Formula	Symmetry	Functional	Inverse range of the screening [Å⁻¹]
AlGeSe3	P-31m	a fit to the RPA's screening (on r2SCAN's bands)	1.21
tetragonal zircon BiVO4	-	a fit to the RPA's screening (on r2SCAN's bands)	1.31